Calculated properties

Task: estimate the r2SCAN + SOC result for Mn2CrSe6 in C2/m.
Answer: m_orb(Mn) for M ∥ [1 0 −2] 0.028 Bohr magnetons, m_orb(Cr) for M ∥ [1 0 −2] -0.012 Bohr magnetons, Mn orbital magnetic moment (spin quantization axis along b) 0.029 Bohr magnetons and Cr orbital magnetic moment (spin quantization axis along b) -0.009 Bohr magnetons

Q: What does DFT (r2SCAN) give for ScZrFeIr in F-43m?
A: The mean spins by Hirshfeld partitioning (Fe) is 1.47 μB.

Q: What does r2SCAN with HSE06 band edges give for a Cr interstitial defect (Cr_i) in bixbyite In2O3 (remark: further charges may be stable)?
A: The (+4/+3) defect level above the top of the valence band is 0.32 eV and the (+4/+3) defect level below the bottom of the conduction band is 2.28 eV.

Q: What does DFT (r2SCAN) give for amorphous Co-Zr-P (18 at.% Zr and 6 at.% P, balance Co) (remark: a learned potential made the glass; the density missed its lab check)?
A: The mean coordination by solid-angle shells is 12.300 and the mean bond length by solid-angle shells is 2.629 Å.

Q: What does DFT (r2SCAN) give for CuPt2Mg3La3 in P-62m, No. 189?
A: The lanthanum electric field gradient (EFG) asymmetry parameter is 0.15.

Q: What does r2SCAN+rVV10 give for a vertical GeBi2Te4/In2Se3-tet heterostructure of monolayers?
A: The interlayer dipole step is 0.006 eV.

Task: estimate the DFT (r2SCAN) result for PdIr2ScB in P4/mmm, No. 123.
Answer: EFG Vzz (Ir) 18.4 ×10²¹ V/m² and iridium electric field gradient (EFG) asymmetry parameter 0.96

Task: estimate the r2SCAN + SOC result for Al2Cu4VTi in P4/mmm, No. 123.
Answer: MCA constant 0.0022 MJ/m³ and magneto-crystalline anisotropy energy E_MCA 0.0015 meV per magnetic atom

Q: What does DFT (r2SCAN) give for Mg8RuPt2 in Immm?
A: The ruthenium electric field gradient (EFG) asymmetry parameter is 0.27, the EFG Vzz (Pt) is 9.76 ×10²¹ V/m² and the platinum electric field gradient (EFG) asymmetry parameter is 0.91.

Task: estimate the DFT (r2SCAN) result for KSrVO4 in P212121 (at 600 K).
Answer: phonon frequency below which 90% of the heat is carried 363 cm⁻¹

Q: What does DFT (r2SCAN) give for Sn6Au4Sr in I-42m, No. 121?
A: The absolute value of eQV_zz/h at the gold nucleus is 118 MHz and the Au NQR frequency ν_NQR (highest line) is 59.3 MHz.

Task: estimate the DFT (r2SCAN) result for Ti5Mn4Co in P4/mmm.
Answer: modulus of rigidity 65.7 GPa, modulus of elasticity 167 GPa and universal anisotropy factor AU 0.37

Q: What does DFT (r2SCAN) give for PdCrZr2 in P4/mmm, No. 123?
A: The average spin moment ms per Cr site including the moments it induces is 1.23 Bohr magnetons.

Q: What does DFT (r2SCAN) give for Ti8CoAu3 in P4/mmm?
A: The number of electrons per f.u. not assigned to any atom is 0.69.

Task: estimate the hybrid DFT (HSE06) result for Tl3La2DyTe6 in C2/m (remark: 4f levels left out).
Answer: calculated band gap with SOC 1.10 eV and calculated smallest same-k valence-to-conduction gap with SOC 1.70 eV

Q: What does HSE06 + SOC give for holes in ZnS in P63mc?
A: The thermoelectric power (TEP) at 600 K with doping of 1e+18 per cubic centimetre is 665 μV K⁻¹, the thermoelectric power (TEP) at 600 K with doping of 1e+19 per cubic centimetre is 467 μV K⁻¹ and the thermoelectric power (TEP) at 600 K with doping of 1e+20 per cubic centimetre is 277 μV K⁻¹.

Q: What does DFT (r2SCAN) give for VSbO2 in C2/m?
A: The Curie temperature is 67 K, the magnetic transition temperature from mean-field theory (MFT) is 106 K, the paramagnetic Curie–Weiss temperature is 106 K and the total magnon bandwidth W_mag is 44 meV.

Q: What does r2SCAN+rVV10 give for HgCs2BrCl3 in Immm, No. 71?
A: The EFG Vzz (Hg) is -8.18 ×10²¹ V/m² and the mercury electric field gradient (EFG) asymmetry parameter is 0.33.

Task: estimate the r2SCAN+rVV10 and r2SCAN result for GeP2S6 in R3.
Answer: m_pol (holes) 2.8 m_0

Task: estimate the r2SCAN+rVV10 result for AuMgKTe2 in Cmme, No. 67.
Answer: EFG Vzz (Au) -44.6 ×10²¹ V/m², gold electric field gradient (EFG) asymmetry parameter 0.43, absolute value of eQV_zz/h at the gold nucleus 590 MHz and Au NQR frequency ν_NQR (highest line) 304 MHz

Task: estimate the DFT (r2SCAN) result for SnIn2 in C2/m, No. 12.
Answer: E above hull 62 meV/atom

Q: What does DFT (r2SCAN) give for KLiN2H4S2O6 in P21?
A: The K root mean square displacement (1D RMSD) at 298 K is 0.150 Å, the Li root mean square displacement (1D RMSD) at 298 K is 0.136 Å, the N root mean square displacement (1D RMSD) at 298 K is 0.146 Å, the H root mean square displacement (1D RMSD) at 298 K is 0.202 Å, the S root mean square displacement (1D RMSD) at 298 K is 0.120 Å and the O root mean square displacement (1D RMSD) at 298 K is 0.157 Å.

Task: estimate the r2SCAN+rVV10 result for Li2Sn(OH)6·2H2O in P21/c, No. 14 (at 300 K).
Answer: lattice thermal conductivity (kL) 6.7 W/m-K, κ_lat without phonon-isotope scattering 6.8 W/m-K, lattice thermal diffusivity 2.6 mm²/s and heat-capacity-weighted anharmonic phonon linewidth as a percentage of frequency 1.9

Task: estimate the DFT (r2SCAN) result for In2Pt2Sr in I4/mmm, No. 139.
Answer: EFG Vzz (Pt) -15.0 ×10²¹ V/m² and platinum electric field gradient (EFG) asymmetry parameter 0.00

Task: estimate the HSE06 + SOC result for hole transport in LaCa3P2N in Immm, No. 71.
Answer: highest power factor normalised by the relaxation time at 300 K 11 ×10¹⁰ W/(m K² s), highest power factor normalised by the relaxation time at 600 K 32 ×10¹⁰ W/(m K² s) and highest power factor normalised by the relaxation time at 900 K 55 ×10¹⁰ W/(m K² s)

Q: What does r2SCAN+rVV10 with HSE06 band edges give for the Mo(111)/BiOCl monolayer contact (remark: this method failed a lab check: a barrier's change between two contacts, against spectra)?
A: The barrier height ΦBn is -0.70 eV.

Task: estimate the DFT (r2SCAN) result for the 193Ir Mössbauer effect in IrLa2Ge3 in P6/mmm, No. 191.
Answer: quadrupolar splitting for Ir 4.91 mm/s, EFG Vzz (Ir) 31.8 ×10²¹ V/m² and iridium electric field gradient (EFG) asymmetry parameter 0.00

Task: estimate the DFT (r2SCAN) result for NbLaSi in P4/nmm, No. 129.
Answer: E above hull 25 meV/atom, cohesive energy 5.62 eV/atom, DOS(EF) 0.49 per eV per atom and bare electronic specific heat coefficient γ 3.45 mJ/(mol K²)

Q: What does DFT (r2SCAN) give for the 193Ir Mössbauer spectrum of CaIrF6 in Fm-3m?
A: The quadrupolar splitting for Ir is -7.25 mm/s, the EFG Vzz (Ir) is -47.0 ×10²¹ V/m² and the iridium electric field gradient (EFG) asymmetry parameter is 0.00.

Q: What does DFT (r2SCAN) give for Au3RuLa4 in P4/mmm, No. 123?
A: The Neel temperature is 178 K, the magnetic transition temperature from mean-field theory (MFT) is 244 K, the paramagnetic Curie–Weiss temperature is 236 K and the total magnon bandwidth W_mag is 576 meV.

Task: estimate the DFT (r2SCAN) result for the 193Ir Mössbauer effect in Ir3Ho5 in P63/mcm, No. 193.
Answer: quadrupolar splitting for Ir -1.96 mm/s, EFG Vzz (Ir) -11.3 ×10²¹ V/m² and iridium electric field gradient (EFG) asymmetry parameter 0.91

Q: What does r2SCAN + SOC give for GaFe2Sc2 in Immm, No. 71?
A: The m_orb(Fe) for M ∥ c is 0.049 Bohr magnetons and the Fe orbital magnetic moment (spin quantization axis along a) is 0.048 Bohr magnetons.